Calculated properties

## InSiS3 in P-31m
r²SCAN+D3(BJ) results
average electron effective mass: 0.23 mₑ

## SnPS3 in #148, isolated sheet, layer number N = 1
r²SCAN+rVV10 results
average electron effective mass: 0.78 mₑ

## LiAg3Cl4 in #121
WC results
average electron effective mass: 0.38 mₑ

## HgZn4S4Se in #44
GGA-PBEsol results
average electron effective mass: 0.12 mₑ

## In5AlAs2P4 in P1
GGA-PBEsol results
average electron effective mass: 0.06 mₑ

## Hf2ZrSiC4 in #156
HSE12s results
average electron effective mass: 0.69 mₑ

## KClF6 in #148
GGA-PBEsol results
remark: doubtful
average electron effective mass: 2.99 mₑ

## B-vanadium(V) oxide
GGA-PBEsol results
remark: doubtful
average electron effective mass: 1.21 mₑ

## KSrCaBiO5 in #44
GGA-PBEsol results
average electron effective mass: 0.56 mₑ

## Bi2O3 (bismuth(III) oxide) in #159
r²SCAN results
average electron effective mass: 0.34 mₑ

## magnesium metagermanate ilmenite
WC results
average electron effective mass: 0.33 mₑ

## ScSbSe2Te in #8, isolated sheet, layer number N = 1
r²SCAN+D3(BJ) results
average electron effective mass: 0.35 mₑ